Computed values

We ran r2SCAN+rVV10 on the reaction Ge-Ge + H2 → Ge-H + H-Ge of one molecule with one Ge-Ge bond in amorphous-phase GeSe (at one 2.65 Å bond picked for a low transition state, with the attacked Ge bonded to 2 Se and 2 Ge, and the leaving Ge to 2 Se and 2 Ge at angles of 92°, 114° and 116° to the bond, at the transition state) (remark: a learned potential made the glass) and found that its net charge on the attacked Ge by Bader partitioning is 0.51 e, its QTAIM charge of the leaving Ge atom is 0.68 e, its partial charge (Bader) on the attacking H of the molecule is 0.03 e and its q$_{Bader}$(transferred H) is -0.11 e.
We ran r2SCAN+rVV10 on the reaction Ge-S + HBr → Ge-Br + H-S of one molecule with one Ge-S bond in amorphous-phase GeS$_2$ (reactant state with the molecule at the site, one scissile bond of 2.21 Å picked for a low-energy TS, attacked Ge centre bearing 4 S, departing S bearing 2 Ge at 99° to the scissile bond) (remark: a learned potential made the glass) and found that its net charge on the attacked Ge by Bader partitioning is 1.39 e, its QTAIM charge of the leaving S atom is -0.69 e, its partial charge (Bader) on the molecule's Br is -0.24 e and its q$_{Bader}$(transferred H) is 0.21 e.